First-principles data

Formula	Symmetry	System	Functional	Remark	Theoretical bandgap [eV]	measured
Cd$_4$HgS$_5$	No. 160	-	HSE06 hybrid DFT	-	1.5	-
K$_2$Mo$_9$Se$_9$	No. 176	-	HSE06 hybrid DFT	-	0.2	-
MnP-type IrSi	-	-	r2SCAN meta-GGA	-	0.0	-
Mg$_{15}$NiS$_{16}$	No. 139	without spin polarization	r2SCANh	-	1.3	-
AgO$_{16}$Zr$_7$	No. 1	-	PBE0	-	3.0	-
Ga$_2$S$_4$Zn	No. 111	-	HSE06 hybrid DFT	-	3.2	-
Al$_2$MgO$_4$	No. 14	-	HSE06 hybrid DFT	-	5.7	-
Al$_2$Ca$_5$Sb$_6$	No. 55	-	HSE06 hybrid DFT	-	0.6	optical gap 0.65 eV (Ca5Ga2As6 type, optical absorption)
AlAs$_8$Ga$_7$	No. 216	-	HSE06 hybrid DFT	-	1.5	-
Hg$_2$Te$_3$Zn	No. 44	-	r2SCAN+rVV10	-	0.2	-
Mn$_6$Sn$_6$Zr	No. 191	-	r2SCAN meta-GGA	-	0.0	-
Ba2GaAl	Cmcm	-	r2SCAN meta-GGA	-	0.0	-
Ag$_2$GeHgTe$_4$	No. 82	-	r2SCAN+rVV10	-	0.1	-
Li$_{16}$Mn$_7$NbO$_{48}$Te$_8$	No. 1	-	r2SCAN+U	-	0.3	-
Pd₂DySi₂	I4/mmm, no. 139	-	r2SCAN meta-GGA	4f levels left out	0.0	-
Bi$_2$Se	No. 164	-	HSE06 with spin-orbit coupling	-	0.0	-
In$_6$O$_{12}$W	No. 148	-	HSE06 hybrid DFT	-	3.8	-
4H-CSi	-	-	evGW0	-	3.5	band gap 3.26 eV (4H, below 5 K)
MgSb$_4$Se$_7$	No. 164	-	HSE06 hybrid DFT	-	0.5	-
Ga$_2$O$_9$V$_4$	No. 165	-	HSE06 hybrid DFT	-	2.3	-
Ba$_4$O$_{12}$Ru$_3$Ti	No. 166	-	HSE06 hybrid DFT	-	1.3	-
O$_{12}$WY$_6$	No. 148	-	HSEsol	-	4.6	-
Sc2NbN3	P-3m1	-	HSE06 hybrid DFT	-	0.0	-
stannite BeCu$_2$S$_4$Sn	-	-	DD-r2SCANH with spin-orbit coupling	-	1.1	-
GePd$_4$Si	No. 62	-	HSE06 hybrid DFT	-	0.0	-
ScCu17Ag	R3m	-	r2SCAN meta-GGA	-	0.0	-
LaN$_3$Ta	No. 14	-	HSE06 hybrid DFT	-	1.4	-
O$_4$PtSn	No. 65	-	HSE06 hybrid DFT	-	1.5	-
double perovskite AlCa$_2$NbO$_6$	-	-	r2SCAN+rVV10	-	4.0	-
Na$_2$O$_2$Pb	No. 2	-	G0W0 with spin-orbit coupling	-	3.3	-
NaZn2O(BO3)	P21/c	-	HSE06 hybrid DFT	-	4.1	-
BiBO3	P21/c	-	HSE06 hybrid DFT	-	4.4	-